Crystal  Symmetry  Method  ΔEf [eV per atom]
C11H9NO2  P-1  r2SCAN+rVV10  -0.15
monoclinic Pt5Co5Fe2  C2/m  r2SCAN  -0.15
tetragonal CoLiCsSe2  I-4m2  r2SCAN+rVV10  -1.05
monoclinic IrGdSr2O6  P21/c  r2SCAN  -2.56
RaZnS2  Cmcm  r2SCAN+rVV10  -1.64
rhombohedral Al2Cu4MgLa  R-3m  r2SCAN  -0.23
Ca2Pt4CuSb3  P-4m2  r2SCAN  -0.74
Na2PbReCl8  P2/m  r2SCAN+rVV10  -1.41
rhombohedral CeAg2KI6  R-3  r2SCAN+U  -1.11
tetragonal Ir3Pu5  I4/mcm  r2SCAN  -0.64
tetragonal AuPdMo  I4mm  r2SCAN  0.04
Zr5Ti4Ir4  I4/m  r2SCAN  -0.70
tetragonal Ga2Cu2Y  P4/nmm  r2SCAN  -0.49
tetragonal Ga2AuRh2  P4/mbm  r2SCAN  -0.48
Ir3Ga2B  Pmm2  r2SCAN  -0.38
orthorhombic Zn4Ag  Immm  r2SCAN  0.00